First-principles data

Calculations on a free-standing (112) film of 8 cation layers cut from tetragonal (P42/nmc) HfO2 (indexed on a 3.6 × 3.6 × 5.2 Å cell, with 3 HCl taken up on each face per 36 Å² cell) with r2SCAN+rVV10 (remark: not checked against measurements; it may have no barrier to the lower form; sensitive to the arrangement of H; only metastable; the k-mesh can miss a band edge) yield an electron affinity (from the bulk band edge, mean of both faces) of 3.94 eV.